Simulation summary

Task: estimate the DFT (r2SCAN) result for beta-CuI (P-3m1).
Answer: density 5.71 g/cm³, energy above competing phases 14 meV/atom and cohesive energy 2.78 eV/atom
In the lab, CuI (F-43m) shows a cohesive energy of 2.65 eV per atom. In the lab, CuI (marshite, F-43m) shows a density of 5.68 g/cm³ (measured specific gravity).

Q: What does DFT (r2SCAN) give for SbSc2Si (Cmcm)?
A: The density is 4.59 g/cm³, the energy above competing phases is 96 meV/atom, the cohesive energy is 4.72 eV/atom and the states at Fermi level is 0.30 per eV per atom.

Task: estimate the r²SCAN+rVV10 result for BiKTe2 (R-3m).
Answer: density 5.75 g/cm³, energy above competing phases -60 meV/atom and cohesive energy 2.85 eV/atom

Task: estimate the r²SCAN+rVV10 result for AlBa2S4Tl (Pnma).
Answer: density 4.81 g/cm³, energy above competing phases 13 meV/atom and cohesive energy 4.63 eV/atom